Compound & Space group & Method & Remark & Result \\
\hline
RuNiGaSi & Pmmm & PET-OMat-S (machine-learned potential) & without LO-TO splitting & highest zone-center phonon 302 cm-1 \\
Pt$_{6}$ScY$_{2}$Ca$_{3}$ & C2 & SevenNet-l3i5 (machine-learned potential) & - & shear modulus (Hill average) 24.99 GPa; Young's modulus (Hill average) 68.70 GPa; highest zone-centre vibration of the computed cell 202.8 cm⁻¹; energy of mixing from CaYPt2 and CaScPt2 in the Amm2 structure -1.137 meV/atom; Poisson's ratio (Hill average) 0.375; longitudinal speed of sound in a polycrystal 3.627 km/s \\